Compound  System  Theory  Nuclear quadrupole coupling constant of ¹¹B [MHz]  η_EFG  Spin density integrated over the atom's Voronoi cell [electrons]  s contribution to the site's PAW-sphere spin magnetisation [electrons]  p-projected spin magnetization within the atom's PAW sphere [electrons]
c-boron nitride  H in an interstitial position adjacent to a C substitutional on B, charge +1, spin 1/2, about C3v symmetry, nucleus: B with 4 N at 1.53 to 1.57 Å, 2.3 Å from the atom with the most spin, mean of 3 alike  DFT-HSE06  0.63  0.53  0.019  0.004  0.010